Computed values

Formula & Space group & System & Functional & Density of states within about 0.4 eV of the Fermi energy [states/eV per atom] \\
\hline
NbS & P3m1, no. 156 & Sn replacing Nb, 1/18 substitution & PBEsol & 0.605 \\